Calculated properties

## O4SiTi [C2], +1.5% axial strain in the [001] direction
r²SCAN+rVV10 results
average volume per atom: 17 Å³/atom

## KCdBi [P4/nmm]
DFT (r2SCAN) results
computed band gap Eg: 0.0 eV

## S5SeSn2Ti [P3m1], +2.25% [0001] uniaxial strain, lateral dimensions fixed
DFT-LDA results
strain energy: 1.147 meV/atom
uniaxial stress (tension positive): 0.714 GPa

## IMn2P [R-3m]
DFT (PBEsol) results
remark: not the ground state
average DOS within approximately ±0.2 eV of the Fermi level: 0.690 states/eV per atom
avg. Fermi velocity vF: 2.507 10⁵ m/s
spin polarization ratio near the Fermi energy: -28.52 %
maximum site-projected spin moment: 2.478 Bohr magnetons